First-principles data

| Crystal | Space group | System | Functional | Remark | Formation energy [eV/atom] |
|---|---|---|---|---|---|
| Sc3Zn2In | No. 123 | - | PBEsol | - | -0.43 |
| HfZrSiP | No. 187 | - | TM | - | -1.02 |
| ZrHfCu | No. 123 | - | optB86b-vdW | doubtful: it includes the strain energy of another functional's geometry | -0.16 |
| NbZn2Tl | No. 123 | - | LDA | - | 0.05 |
| Pd3Ni3GeSi5 | No. 99 | - | optB86b-vdW | - | -0.40 |
| InAl3As3P | Amm2 | - | SevenNet-l3i5 (machine-learned potential) | - | -0.44 |
| Ba4Zn6TlGaSn8 | No. 121 | - | HSE06 | - | -0.43 |
| WIr2Co | No. 63 | - | PBEsol | - | -0.29 |
| Y6Ga2O | No. 225 | - | MACE-MPA-0 (machine-learned potential) | - | -0.88 |
| Nb2CSe2 | No. 166 | initial symmetry R-3m | rVV10 | - | -0.76 |
| Mg3Cu3As4 | No. 215 | - | PBEsol | - | -0.14 |
| AlGaN2 | P3m1 | P3m1 order with 38% unlike pairs | LDA | doubtful: it includes the strain energy of another functional's geometry | -1.46 |
| In3P2Sb | No. 157 | - | r2SCAN | - | -0.28 |
| Rb3CrSe4 | No. 217 | - | r2SCAN | doubtful: it includes the strain energy of another functional's geometry | -1.00 |
| RuNi4Al5 | No. 123 | - | LDA | doubtful: it includes the strain energy of another functional's geometry | -0.68 |
| TiCoPtAl | F-43m | - | r2SCAN | - | -0.90 |